r²SCAN gives a dilute solid solution of selenium in CaF2-type CoSi2 a dissolution energy of selenium of 1.11 eV, an E_sol(Se) at the solubility limit of 1.76 eV and a ΔV_rel(Se) of 4.4 Å3.